{"compound": "SrCuTeF", "space_group": "P4/nmm", "system": "+2.4% strain along the [100] axis, no transverse cell relaxation", "method": "HSE", "calculated band gap E_g [eV]": 2.40}
{"compound": "Sr2PoS", "space_group": "P4/mmm", "method": "PET-MAD-S 1.6 (machine-learned potential)", "volume per atom [A^3/atom]": 33.8}
{"compound": "Cs3KAuI2Cl", "space_group": "Pm", "method": "SevenNet-l3i5 (machine-learned potential)", "formation energy [eV atom⁻¹]": -1.39}
{"compound": "NbRhSi", "space_group": "F-43m", "method": "RPA@r2SCAN", "formation energy [eV atom⁻¹]": -0.63}
{"compound": "Mg2Cd3S3Se2", "space_group": "R3m", "system": "biaxially strained by +3% in the (0001) plane, cell otherwise fixed", "method": "PET-MAD-S 1.6+D3(BJ) (machine-learned potential)", "remark": "without LO-TO splitting", "highest phonon wavenumber at q = 0 (without LO–TO splitting) [cm⁻¹]": 356}
{"compound": "rock salt InP", "space_group": "Fm-3m", "method": "r²SCAN", "bulk modulus [GPa]": 85, "observed": "bulk modulus 130 GPa (NaCl, high-pressure phase, extrapolated to zero pressure, ADXD)"}
{"compound": "MoSnS3Se", "space_group": "C2/m", "system": "in the unit cell of ZrSnS3Se", "method": "r²SCAN", "average nearest-neighbor distance ⟨d_NN⟩ [Å]": 2.479, "average nearest-neighbor distance at the 6-coordinate Mo site [Å]": 2.498}
{"compound": "ScPd2Ga", "space_group": "P4/mmm", "method": "rev-vdW-DF2", "N(E) within ~0.2 eV of E_F [states/eV per atom]": 0.573, "average Fermi velocity [10⁵ m/s]": 4.733}
{"compound": "Li2AlGaS3Se", "space_group": "P1", "method": "r2SCAN+D3(BJ)-ATM", "formation energy [eV atom⁻¹]": -1.33}
{"compound": "CuAl3Sb2Te2", "space_group": "P-4m2", "method": "HSE", "calculated min. direct gap [eV]": 1.680, "hole effective mass m_h* harmonically averaged over directions [m_0]": 0.266}
{"compound": "CdHg2ZnS4", "space_group": "Cm", "method": "MACE-MPA-0 (machine-learned potential)", "volume per atom [A^3/atom]": 25.0}
{"compound": "KSnP", "space_group": "P3m1", "method": "WC", "effective mass of electrons [m_0]": 0.13}
{"compound": "MnFe2Co3", "space_group": "P4/mmm", "system": "+1.2% biaxial strain in the (110) plane", "method": "MACE-MPA-0 (machine-learned potential)", "min. optical phonon freq. at Γ (imag. as negative) [cm⁻¹]": 136.1}
{"compound": "NaAuCdS2", "space_group": "P3m1", "method": "PBE0-1/3", "calculated min. direct gap [eV]": 1.117}
{"compound": "TiAg2In4", "space_group": "P4/mmm", "method": "HISS", "N(E) within ~0.2 eV of E_F [states/eV per atom]": 0.303}
{"compound": "Hf5Ag", "space_group": "P4/mmm", "method": "HISS", "N(E) within ~0.2 eV of E_F [states/eV per atom]": 0.643}